With r2SCAN+rVV10//rev-vdW-DF2, we obtain for the surface reaction CH3C(O)2CHC(C)O_ads → CH3C(O)2CC(C)O_ads + H_ads on single-crystal Mo(110) (remark: the same calculation in rev-vdW-DF2 missed its lab check) an activation energy from the adsorbed reactant of 1.37 eV.
Calculations on the reaction Rh(EtCp)(chd)* → Rh(cyclo[C(CHCH3)CHCHCHCH])(chd)* + H* on Rh(111) precovered with 10.2 H per nm² (1.57 nm² cell, chd: 1,3-cyclohexadiene) with RPBE//rev-vdW-DF2 (remark: the reactant is unbound in this method, so this means little) yield an activation energy from the adsorbed reactant of 0.89 eV.
Calculations on *SiH3SiH → *SiH3 + *SiH on the Si-terminated (111) facet of NiSi2 with optB88-vdW//rev-vdW-DF2 (remark: the same calculation in rev-vdW-DF2 missed its lab check) yield an activation energy from the adsorbed reactant of 0.33 eV.
With rev-vdW-DF2, we obtain for the reaction CH2NC(CH3)NC* → CHNC(CH3)NC* + H* on Co(0001) (remark: this method missed its lab check) an activation energy from the adsorbed reactant of 0.38 eV.
Calculations on the reaction H2* → 2 H* on Ni/Si-terminated NiSi(111) precovered with 5.2 H per nm² (surface cell area 1.16 nm²) with optB88-vdW//rev-vdW-DF2 (remark: the same calculation in rev-vdW-DF2 missed its lab check on clean surfaces' barriers; the layer rearranges into a higher form than its reference, and a lower one may exist; the search may have missed a lower arrangement of the layer) yield an activation energy from the adsorbed reactant of 0.66 eV, a reverse barrier referenced to the products adsorbed separately of 0.65 eV and a saddle-point energy with respect to the gaseous reactant of 0.64 eV.
With RPBE//rev-vdW-DF2, we obtain for the reaction Ir(Me-amd)* → Ir* + Me-amd* on Ir(111) (Me-amd: N,N'-dimethylacetamidinate) an activation energy from the adsorbed reactant of 1.25 eV.
With r2SCAN+rVV10//rev-vdW-DF2, we obtain for the reaction HCN* → CH* + N* on Ru(0001) (remark: the same calculation in rev-vdW-DF2 missed its lab check) an activation energy from the adsorbed reactant of 0.68 eV and a saddle-point energy with respect to the gaseous reactant of -1.62 eV.
Calculations on the reaction W(Cp)* → W(cyclo[CCHCHCHCH])* + H* on W(110) with rev-vdW-DF2 (remark: this method missed its lab check) yield an activation energy from the adsorbed reactant of 0.62 eV.
Calculations on CH3CH(CH3)O(a) → CH3C(CH3)O(a) + H(a) on the Si-terminated (111) face of TiSi2, Strukturbericht C54 with RPBE//rev-vdW-DF2 yield an activation energy from the adsorbed reactant of 1.28 eV.
Calculations on SiCH2CHCH2* → CH2CHCH2* + Si* on the Co/Si-terminated CoSi(100) surface with r2SCAN+rVV10//rev-vdW-DF2 (remark: the same calculation in rev-vdW-DF2 missed its lab check; the slab's lower magnetic state isn't used) yield an activation energy from the adsorbed reactant of 0.77 eV.
With optB88-vdW//rev-vdW-DF2, we obtain for the reaction Mo(NH2)(Cp)* → Mo(Cp)* + NH2* on Mo/N-terminated β-Mo2N(001) (remark: the same calculation in rev-vdW-DF2 missed its lab check) an activation energy from the adsorbed reactant of 0.96 eV.
With r2SCAN+rVV10//rev-vdW-DF2, we obtain for removal of the CH3NC(CH3)NCH2 ligand from adsorbed Ni(CH3NC(CH3)NCH2) on Ni(111) to form Ni* + CH3NC(CH3)NCH2* (remark: the same calculation in rev-vdW-DF2 missed its lab check) an activation energy from the adsorbed reactant of 0.32 eV.